Crystal	Space group	Theory	Particle elongation (Gibbs–Wulff construction)	Equilibrium morphology flatness	Dominant facet family's share of the equilibrium crystal shape (ECS) area [%]	Weighted surface energy of the Wulff shape [J/m^2]	Formation energy E_f of 5 nm NPs [eV/atom]	Equilibrium crystal shape (ECS) sphericity Ψ
Sc3Se2S2	C2/m	r2SCAN meta-GGA	1.02	1.19	61	0.509	-1.997	0.83